Simulation summary

compound, space group, system, functional, remark, result
Rb₂MgIBr₃, "Immm, No. 71", -, optB86b-vdW, -, hole mass (harmonic mean over directions) 1.083 m_e
montroydite (HgO), Pnma, "+1.5% uniaxial strain along [100], other dimensions held", rev-vdW-DF2, -, "hole mass (harmonic mean over directions) 1.271 m_e; energy relative to the unstrained cell 1.086 meV/atom; uniaxial stress, positive in tension 1.728 GPa"
Lu₂AlNbO₇, "Cm, No. 8", (001)-plane biaxial strain: -0.8%, DFT-PBEsol, doubtful, hole mass (harmonic mean over directions) 1.774 m_e
NiWO₄, "P2/c, No. 13", +2% biaxial (010) strain at constant perpendicular cell length, DFT-PBEsol, doubtful, hole mass (harmonic mean over directions) 2.465 m_e
CaIn2Se4, P-42m, -, PBEsol+D3(BJ), doubtful, hole mass (harmonic mean over directions) 1.436 m_e
RaSr₄O₅, "C2/m, No. 12", -, DFT-PBEsol, -, hole mass (harmonic mean over directions) 1.843 m_e
B₅PAs₃Sb, "R3m, No. 160", -, r2SCAN+D3(BJ), -, hole mass (harmonic mean over directions) 0.278 m_e
H6InGaN2F6, Cm, +1% biaxial strain in the (001) plane, DFT-PBEsol, doubtful, hole mass (harmonic mean over directions) 4.440 m_e